First-principles data

CrCoAl5 in P4/mmm
functional: PBEsol+DMFT
maximum long-time d-shell magnetic moment in the paramagnetic phase: 2.623 μ_B
max. d-shell μ_inst: 3.112 μ_B

Ca4FeMn2C5 in C2/m
functional: PBEsol+DMFT
maximum long-time d-shell magnetic moment in the paramagnetic phase: 2.415 μ_B
max. d-shell μ_inst: 2.841 μ_B

RhNiZn2 in Fm-3m, (110) surface, 8.2 Å film
functional: PBEsol+DMFT
maximum long-time d-shell magnetic moment in the paramagnetic phase: 0.236 μ_B
max. d-shell μ_inst: 1.017 μ_B
mass enhancement m*/m: 1.561

NaFe2BiO6 in R3, neutral Fe vacancy (site 1 of 2), 40-atom cell
functional: PBEsol+DMFT
maximum long-time d-shell magnetic moment in the paramagnetic phase: 4.064 μ_B
max. d-shell μ_inst: 4.183 μ_B